Simulation summary

Calculations on Pt2MnAl (P4/mmm) with r²SCAN yield a V/N of 14.5 A^3/atom.